insertion VCl$_4$(g) + SiH$_2$(g) → V(SiH$_2$Cl)Cl$_3$(g)
functional: PW6B95-D3(BJ)//ωB97X-D3(BJ)
remark: the same calculation in ωB97M-V missed its lab check on transition metals' reaction enthalpies
Δ$_r$H(298 K): -218.6 kJ mol⁻¹

gas-phase reaction HfCpCl3 + Si(OOH)(OSiH3)3 → Hf(OOSi(OSiH3)3)Cl3 + CpH, second reactant: a molecular model of a hydroperoxide; surface modeled: silica
functional: PW6B95-D3(BJ)//ωB97X-D3(BJ)
remark: not checked against measurements; the new group bends back onto the metal, which a surface may not allow
Δ$_r$H(298 K): -15.9 kJ mol⁻¹